optB86b-vdW run on YTaAl (P4/nmm), (100)-oriented surface, 4.1 Å film finished: density of states within about 0.2 eV of the Fermi energy = 1.062 states/eV per atom
r2SCAN+SOC run on Fr₂TaCl₆ (Fm-3m), (111)-oriented surface, 18.0 Å film finished: density of states within about 0.2 eV of the Fermi energy = 1.090 states/eV per atom
MS0 run on WNi2Cu (P4/mmm) finished: density of states within about 0.2 eV of the Fermi energy = 0.540 states/eV per atom, average band velocity magnitude at EF = 4.477 10⁵ m/s
PBEsol+SOC run on CeAgSi₂ (Cmcm) finished: density of states within about 0.2 eV of the Fermi energy = 1.604 states/eV per atom, maximum spin magnetic moment on a single atom = 0.224 μ_B, largest absolute orbital contribution to an atom's magnetic moment = 0.223 μ_B
optB88-vdW run on LaPdSn₂ (Cmcm), (001)-oriented surface, 9.3 Å film finished: density of states within about 0.2 eV of the Fermi energy = 0.570 states/eV per atom
DFT-r2SCAN run on MnFe₂Ni₃ (Amm2), (010)-oriented surface, 6.9 Å film finished: density of states within about 0.2 eV of the Fermi energy = 0.853 states/eV per atom, spin polarization ratio near the Fermi energy = -62.86 %, maximum spin magnetic moment on a single atom = 3.979 μ_B
r2SCAN+rVV10 run on SrCo₂GeN (Cmcm), (100)-oriented surface, 7.8 Å film finished: density of states within about 0.2 eV of the Fermi energy = 0.723 states/eV per atom
HSEsol+SOC run on Ir₂Pt (I4/mmm), (100)-oriented surface, 5.5 Å film finished: density of states within about 0.2 eV of the Fermi energy = 0.910 states/eV per atom
OFR2 run on ZrCoGe (P4/nmm) finished: density of states within about 0.2 eV of the Fermi energy = 0.818 states/eV per atom
DFT-HSE06 run on Au₅Cu (P4/mmm) finished: density of states within about 0.2 eV of the Fermi energy = 0.256 states/eV per atom
DFT-r2SCAN run on HfPtPdCu (I-4m2) finished: density of states within about 0.2 eV of the Fermi energy = 0.349 states/eV per atom, average band velocity magnitude at EF = 5.782 10⁵ m/s
DFT-PBEsol run on YbAuIn2 (Cmcm), (001) surface, 3.8 Å film (remark: doubtful) finished: density of states within about 0.2 eV of the Fermi energy = 1.230 states/eV per atom
r2SCAN+rVV10 run on CaNiSi₂ (P6₃/mmc), (11-20)-oriented surface, 9.6 Å film finished: density of states within about 0.2 eV of the Fermi energy = 0.395 states/eV per atom
PBEsol+SOC run on FeN₄ (P-1), (110)-oriented surface, 3.6 Å film finished: density of states within about 0.2 eV of the Fermi energy = 0.202 states/eV per atom, maximum spin magnetic moment on a single atom = 2.295 μ_B, largest absolute orbital contribution to an atom's magnetic moment = 0.056 μ_B
rVV10 run on HfNbSn₂S₈ (Pm), 2D form, 1 layer finished: density of states within about 0.2 eV of the Fermi energy = 0.343 states/eV per atom
TASK run on Ca₄FeO₅ (I4/m), (110)-oriented surface, 10.4 Å film finished: density of states within about 0.2 eV of the Fermi energy = 0.149 states/eV per atom, spin polarization ratio near the Fermi energy = -94.95 %, maximum spin magnetic moment on a single atom = 3.739 μ_B
DFT-HSE06 run on VMo (Pm-3m), (110) surface, 6.4 Å film finished: density of states within about 0.2 eV of the Fermi energy = 0.945 states/eV per atom
DFT-PBEsol run on Ti₂ZnN MAX phase, (10-10)-oriented surface, 7.8 Å film finished: density of states within about 0.2 eV of the Fermi energy = 0.849 states/eV per atom
r2SCAN+rVV10 run on Ti3Ga2N (P4132), (001) surface, 8.5 Å film finished: density of states within about 0.2 eV of the Fermi energy = 0.642 states/eV per atom
r2SCAN+SOC run on Ti₂TaGe (P4/mmm), (110)-oriented surface, 4.7 Å film finished: density of states within about 0.2 eV of the Fermi energy = 1.298 states/eV per atom
DFT-r2SCAN run on Sc₂Au₃Ag, (110)-oriented film, about 12 Å thick, with Zn for the outermost Ag finished: density of states within about 0.2 eV of the Fermi energy = 0.478 states/eV per atom
HISS run on YAg2In (Fm-3m), (110) surface, 9.7 Å film finished: density of states within about 0.2 eV of the Fermi energy = 0.422 states/eV per atom
DFT-PBEsol run on Sc3As2S (Immm) finished: density of states within about 0.2 eV of the Fermi energy = 0.293 states/eV per atom
SOGGA run on Ti3Ta (Imm2), (100) surface, 5.6 Å film finished: density of states within about 0.2 eV of the Fermi energy = 1.720 states/eV per atom